| Crystal | Space group | Case | Functional | Result |
|---|---|---|---|---|
| TiCo3 | - | (111) surface slab, about 8 Å thick, with Pt for the outermost Co | LDA | density of states within about 0.2 eV of the Fermi level 1.091 states/eV per atom; spin polarisation near the Fermi level -23.31 %; largest spin moment on one atom 0.845 μB |
| Pd2BiSb | P-6m2 | - | PBE | density of states within about 0.2 eV of the Fermi level 0.489 states/eV per atom; mean Fermi velocity 7.843 10⁵ m/s |